First-principles data

crystal & symmetry & theory & result \\
\hline
H-phase Ti2AlN & - & r²SCAN & volume 13.1 Å³ per atom \\
Si3CO8 & P1, No. 1 & GGA-PBEsol & formation energy -2.32 eV per atom \\